Formula; Case; Theory; Remark; Fermi contact term of the ⁶⁹Ga nucleus [MHz]; Principal value of A(⁶⁹Ga) with the smallest magnitude [MHz]; Intermediate-magnitude ⁶⁹Ga A-tensor principal component [MHz]; Largest-magnitude ⁶⁹Ga A-tensor principal component [MHz]
a-In-Ga-O (cation ratio In:Ga = 1:5); "Ga atom (neighbours O at 1.82, 1.85, 1.91 and 2.04 Å; nearest metal Ga at 2.98 Å; 4.96 Å from the defect) at an O vacancy holding one H (charge 0; as H on metal; the missing O was bonded to 3 Ga; nearest metals Ga at 1.9 Å, Ga at 1.9 Å, Ga at 2.5 Å, Ga at 3.3 Å and Ga at 3.5 Å)"; LAK on r²SCAN geometries; "not checked against measurements; a learned potential made the glass; the isotropic part lacks core polarization; this form is never the stable one in HSE06"; 210; 185; 187; 258